Calculated properties

Formula  Symmetry  Case  Theory  Calculated band gap [eV]
orthorhombic AlRuBi2O6  Pmm2, orthorhombic  on the lattice of Bi2RuFeO6  GGA-PBE  0.0